Simulation summary

Calculations on interstitial Al in 4H-SiC [P63mc] (4H polytype, charge +1, no free-carrier scattering, averaged over directions) with HSE06 (partly with r2SCAN force constants) + T-matrix and Boltzmann transport (remark: the same calculation in r2SCAN missed its lab check on dopants that give free carriers; the defect's scattering is probably a little low; from a small supercell, whose images affect the defect strongly) yield a threshold defect concentration (lowering the lattice thermal conductivity at 300 K by 10%) of 4.4e+18 cm⁻³ and a threshold defect concentration (lowering the lattice thermal conductivity at 300 K by 50%) of 7.4e+19 cm⁻³.

With PBEsol (partly with r2SCAN force constants) + T-matrix and Boltzmann transport, we obtain for W incorporated on the Ga sublattice in Ga1 N1 (charge state +1, 2 unpaired electrons, free-carrier scattering neglected, directionally averaged) (remark: the same calculation in r2SCAN missed its lab check on dopants that give free carriers; the defect's scattering is probably a little low; leaves out scattering by the defect's spin or reorientation; from a small supercell, whose images affect the defect strongly) a threshold defect concentration (lowering the lattice thermal conductivity at 300 K by 10%) of 2.9e+18 cm⁻³ and a threshold defect concentration (lowering the lattice thermal conductivity at 300 K by 50%) of 5.4e+19 cm⁻³.